With HSE06 ΔSCF, we obtain for a Si atom (bonded to 3 C at 1.88 Å and 1 Si at 2.15 Å; bonded to the added Si; 6.8 Å into the 4H-SiC from the interface) at Si on C's site (charge 0; 6.8 Å into the 4H-SiC from the interface) in a stack of SiO2 on 4H-SiC(11-20) (remark: atoms' shifts narrowly missed their lab check; one small model of the interface; the frozen core made Si's shifts 12% too large in test molecules) a Si 2p binding energy shift with respect to the average in the interior of defect-free 4H-SiC of -0.69 eV. Calculations on a Si atom (bonded to 1 H at 1.48 Å and 3 Si at 2.32 to 2.33 Å; bonded to the added H; 2.1 Å into the Si from the interface) at a Si vacancy with added 2 H (charge -1; spin moment 1 μB; 3.4 Å into the Si from the interface) in a stack of structural model 3 of SiO₂ on (001)-oriented Si with PBEsol ΔSCF on HSE06 geometries (remark: atoms' shifts narrowly missed their lab check; one small model of the interface; the mean of any spin-split line; the frozen core made Si's shifts 12% too large in test molecules) yield a ΔE_B(Si 2p) relative to the same atom in the defect-free system of -0.36 eV.